Computed values

compound; case; method; remark; isotropic ¹³C hyperfine coupling constant [MHz]; ¹³C anisotropic hyperfine parameter b (A∥ = a + 2b) [MHz]; Voronoi atomic spin population ρ [electrons]
cubic diamond (C); substitutional Cl dopant, charge -1, spin 1, about C2v symmetry, nucleus: C with 4 C at 1.53 to 1.59 Å, 3.7 Å from the atom with the most spin, mean of 2 alike; PBEsol on HSE06 geometries; -; 18.3; 0.52; 0.015
4H-SiC; Fe dopant on a Si site, 4H polytype, charge +1, spin 3/2, on the hexagonal site of Si, about C3v symmetry, nucleus: C with 3 Si at 1.89 to 1.91 Å and 1 Fe at 1.95 Å, 1.95 Å from the atom with the most spin, mean of 3 alike; PBEsol on HSE06 geometries; "the ground state is unsure; not a gapped ground state in this method"; -4.81; -1.81; 0.001